DFT results

DFT-r2SCAN gives In4N3P (Cm) a ⟨d⟩ from the In site to its 4 NNs of 2.271 Å.